Simulation summary

Sr3Mn2FeO9 (P3m1), Sc substituting for Sr (site 2 of 3), 1 in 9 | r²SCAN | energy of substitution: -1.31 eV
SrTa4O11 (P6322), Sb substituting for Ta (site 1 of 2), 1 in 8 | MACE-MPA-0+D3(BJ) (machine-learned potential) | energy of substitution: 5.07 eV
intermetallic Fr₂Ga₃ (Fmmm), tin on the gallium site (SnGa) (5-fold site), 1 of 18 replaced | GGA-PBEsol | energy of substitution: 0.19 eV
Mg3BN3 (P4/mmm), Sr substituting for Mg (4-fold site), 1 in 12 | MACE-MPA-0 (machine-learned potential) | energy of substitution: 1.43 eV
barium silver gold antimonide Ba₂AgAuSb₂ (P-6m2), silicon on the antimony site (SiSb) (next to 3 Ag), 1 of 8 replaced | optB88-vdW | energy of substitution: 1.50 eV
delta-Al3Ni2 (P-3m1), Cr substituting for Al (6-fold site), 1 in 18 | SevenNet-l3i5 (machine-learned potential) | energy of substitution: 2.03 eV
intermetallic Pd₉NiSn₂ (P4/mmm), lead on the tin site (PbSn), 1 of 4 replaced | GGA-PBEsol (remark: doubtful) | energy of substitution: 1.06 eV
intermetallic HfPd₆Al (P4/mmm), zirconium on the hafnium site (ZrHf), 1 of 4 replaced | r2SCAN+D3(BJ)-ATM | energy of substitution: 0.12 eV
C40 CrSi₂, iridium on the chromium site (IrCr), 1 of 9 replaced | SevenNet-0 (machine-learned potential) | energy of substitution: 0.72 eV
NiAu7 (Fm-3m), Pd substituting for Au (next to 10 Au and 2 Ni), 1 in 28 | GGA-PBEsol | energy of substitution: -0.29 eV
Rb4KH5 (R-3m), Ca substituting for Rb (site 2 of 2), 1 in 12 | AM05 (remark: doubtful: it includes the strain energy of another functional's geometry) | energy of substitution: 0.21 eV
intermetallic La₂YNi (P4mm), iron on the nickel site (FeNi), 1 of 8 replaced | SevenNet-l3i5 (machine-learned potential) | energy of substitution: 0.64 eV
Rb₂TiCl₄Br₂ (I4/mmm), selenium on the chlorine site (SeCl), 1 of 16 replaced | SevenNet-0 (machine-learned potential) | energy of substitution: 1.91 eV
A15 Nb₃Al, ruthenium on the niobium site (RuNb), 1 of 24 replaced | r²SCAN | energy of substitution: -0.85 eV
AgCuHgSiSe₄ (I-4), gold on the mercury site (AuHg), 1 of 4 replaced | GGA-PBEsol | energy of substitution: 0.77 eV
CaHBr₂ (P-1), iodine on the bromine site (IBr) (site 2 of 2), 1 of 16 replaced | GGA-PBEsol | energy of substitution: 0.56 eV